Simulation summary

[rev-vdW-DF2] F adatom on Mo(110) precovered with 11.6 C atoms per nm², slab cell with a surface area of 1.12 nm² (remark: the surface itself rearranges; the layer rearranges into a lower form than its reference; the search may have missed a lower arrangement of the layer; may include a further rebuilding of the surface): net Bader charge on the adsorbate = -0.61 e, work function change on adsorption = 0.47 eV, highest harmonic wavenumber of the adsorbate = 577 cm-1
[rev-vdW-DF2] ring-C6 adsorbed on Si-terminated TaSi2(10-12), ring-C6: a ring of bare carbon atoms (remark: the surface itself rearranges): net Bader charge on the adsorbate = -3.93 e, work function change on adsorption (one adsorbate per 1.53 nm²) = -0.12 eV, highest harmonic wavenumber of the adsorbate = 1250 cm-1
[rev-vdW-DF2] CH3CH2CH2C adsorbed on Rh(111): net Bader charge on the adsorbate = -0.19 e, work function change on adsorption (one adsorbate per 1.01 nm²) = -0.64 eV, highest harmonic wavenumber of the adsorbate = 3011 cm-1
[r²SCAN+rVV10] adsorption of H2O on InP(100)-(2×2) with P–P dimers, each bonded to one H, molecular adsorbate, areal density 0.72 nm⁻²: net Bader charge on the adsorbate = -0.02 e, vacuum level shift on adsorption = -0.32 eV
[rev-vdW-DF2] I/NiAl(110) (Al/Ni termination, Cl precoverage 7.5 nm⁻²), slab cell with a surface area of 0.94 nm²: net Bader charge on the adsorbate = -0.44 e, work function change on adsorption = -0.07 eV, highest harmonic wavenumber of the adsorbate = 109 cm-1
[r²SCAN+rVV10] Sn(iPr)(NMe2)3 adsorbed on bare Cu(111), molecular adsorbate, areal density 0.67 nm⁻² (remark: partly dissociated, with a bond stretched by over 18%; at best metastable, as a reacted form is lower in r2SCAN+rVV10): net Bader charge on the adsorbate = -0.38 e, work function change on adsorption = -0.84 eV
[r²SCAN+rVV10] NO adsorbed on bare Si0.5Ge0.5(100), with buckled dimers (p(2×2)), coverage 0.82 per nm², intact (remark: one random arrangement of the alloy; at best metastable, as a reacted form is lower in r2SCAN+rVV10; a bond of the surface opens): net Bader charge on the adsorbate = -2.40 e, vacuum level shift on adsorption = 0.04 eV, magnitude of the adsorbate's Hirshfeld spin moment = 0.00 μB
[rev-vdW-DF2] CH2NHC adsorbed on δ-Ni2Si(100) (b < a < c setting) with Ni termination: net Bader charge on the adsorbate = -1.28 e, work function change on adsorption (one adsorbate per 1.05 nm²) = -0.67 eV, highest harmonic wavenumber of the adsorbate = 3355 cm-1
[rev-vdW-DF2] atomic H adsorbed on Si-terminated tetragonal MoSi2(112) precovered with 3.2 CH per nm², slab cell with a surface area of 1.24 nm²: net Bader charge on the adsorbate = -0.63 e, work function change on adsorption = 0.02 eV, highest harmonic wavenumber of the adsorbate = 1986 cm-1
[rev-vdW-DF2] SiHOC(CH3)(CHC(CH3)(O))(ad) on the (011) face of PtSi ending in a layer of Si (b axis shortest, c axis longest): net Bader charge on the adsorbate = -0.78 e, work function change on adsorption (one adsorbate per 1.58 nm²) = -0.30 eV, highest harmonic wavenumber of the adsorbate = 3059 cm-1
[r²SCAN+rVV10] HfCl4 adsorbed on bare rutile GeO2(110), coverage 0.93 per nm², intact: net Bader charge on the adsorbate = 0.18 e, vacuum level shift on adsorption = 0.43 eV
[r²SCAN+rVV10] AsEt3 adsorbed on α-cristobalite SiO2(101) with 4.9 single silanols per nm², molecular adsorbate, areal density 0.61 nm⁻²: net Bader charge on the adsorbate = 0.09 e, vacuum level shift on adsorption = -0.41 eV